Crystal, System, Functional, Remark, Result
a-SiO2 slab with 4.1 surface OH per nm², "HfCl4 adsorbed on a full inhibitor layer of tris(dimethylamino)(methyl)silane (bound by SiMe(NMe2)3 + H* → SiC5H15N2* + C2H7N; 1.4 per nm²), 1.45 nm² cell", transition-state theory on HSE06-D3(BJ)//r²SCAN+rVV10, not checked against measurements; one patch of a glass that a learned potential made; the slab has a lower form; with estimated vibrations, "kB T² d ln k_des/dT for molecular desorption at 250 °C 0.84 eV; lg(k_des/s⁻¹), molecular desorption, T = 150 °C 7.2; lg(k_des/s⁻¹), molecular desorption, T = 250 °C 9.2; lg(k_des/s⁻¹), molecular desorption, T = 350 °C 10.4"
a-Si3N4 slab terminated by NH2 (4.3 nm⁻²) and NH (4.3 nm⁻²), "GeH4 adsorbed, 1.16 nm² cell", transition-state theory on HSE06-D3(BJ)//r²SCAN+rVV10, not checked against measurements; one patch of a glass that a learned potential made; the slab has a lower form, "kB T² d ln k_des/dT for molecular desorption at 250 °C 0.34 eV; lg(k_des/s⁻¹), molecular desorption, T = 150 °C 10.4; lg(k_des/s⁻¹), molecular desorption, T = 250 °C 11.3; lg(k_des/s⁻¹), molecular desorption, T = 350 °C 11.8; lg(k_des/s⁻¹), molecular desorption, T = 450 °C 12.1"
a-Al2O3 slab with 7.2 surface OH per nm², "dicarbonyl(methylcyclopentadienyl)(nitrosyl)molybdenum adsorbed on a full inhibitor layer of acetic acid (bound by AcOH + OH* → C2H3O2* + H2O; 5.4 per nm²), less one molecule per cell,, 1.11 nm² cell", transition-state theory on rev-vdW-DF2//r²SCAN+rVV10, not checked against measurements; one patch of a glass that a learned potential made; the reference layer relaxed to a lower form; the slab has a lower form; with estimated vibrations, "kB T² d ln k_des/dT for molecular desorption at 250 °C 0.66 eV; lg(k_des/s⁻¹), molecular desorption, T = 150 °C 10.0; lg(k_des/s⁻¹), molecular desorption, T = 250 °C 11.5; lg(k_des/s⁻¹), molecular desorption, T = 350 °C 12.5"
clean (110) surface of tungsten, "HfCl4 adsorbed on a full inhibitor layer of 1,3-dimethylimidazol-2-ylidene (bound by IMe → C5H7N2* + ½ H2; 3.4 per nm²), less one molecule per cell,, 1.48 nm² cell", transition-state theory on r²SCAN+rVV10, not checked against measurements; a better pose may have been missed; with estimated vibrations, "kB T² d ln k_des/dT for molecular desorption at 250 °C 0.55 eV; log10 of the frequency factor for molecular desorption in s⁻¹ at 250 °C 16.5; lg(k_des/s⁻¹), molecular desorption, T = 150 °C 9.9; lg(k_des/s⁻¹), molecular desorption, T = 250 °C 11.2; lg(k_des/s⁻¹), molecular desorption, T = 350 °C 12.0"
a-HfO2 slab with 6.7 surface OH per nm², "tetrakis(dimethylamido)hafnium adsorbed on a full inhibitor layer of butanethiol (bound by BuSH + OH* → C4H9S* + H2O; 3.3 per nm²), 1.19 nm² cell", transition-state theory on r²SCAN+rVV10, not checked against measurements; one patch of a glass that a learned potential made; with estimated vibrations, "kB T² d ln k_des/dT for molecular desorption at 250 °C 0.74 eV; log10 of the frequency factor for molecular desorption in s⁻¹ at 250 °C 19.1; lg(k_des/s⁻¹), molecular desorption, T = 150 °C 10.2; lg(k_des/s⁻¹), molecular desorption, T = 250 °C 12.0; lg(k_des/s⁻¹), molecular desorption, T = 350 °C 13.1"
bare Ru(0001), "bis(ethylcyclopentadienyl)ruthenium adsorbed on a full inhibitor layer of diethyl disulfide (bound by Et2S2 → 2 C2H5S*; 2.5 per nm²), less one molecule per cell,, 1.57 nm² cell", transition-state theory on optB88-vdW//r²SCAN+rVV10, not checked against measurements; with estimated vibrations, "kB T² d ln k_des/dT for molecular desorption at 250 °C 1.14 eV; lg(k_des/s⁻¹), molecular desorption, T = 150 °C 4.6; lg(k_des/s⁻¹), molecular desorption, T = 250 °C 7.2; lg(k_des/s⁻¹), molecular desorption, T = 350 °C 9.0"